With RPBE on r2SCAN geometries, we obtain for the recoil ejection of HfCl from the surface of initially bare amorphous HfO2, then modified (O replaced by 2 Cl: 0.8 per nm²) (kick along the outward normal to the group HfCl as a whole with ligands that it shared with its neighbours, which has 5 Hf-O and 1 Cl-Hf bonds to the surface and whose Hf lies 1.50 Å below the highest atom, 1.19 nm² cell at 0 K) (remark: not checked against measurements; a learned potential made the glass) a rigid separation energy of neutral HfCl from the surface (no atoms relaxed) of 18.21 eV.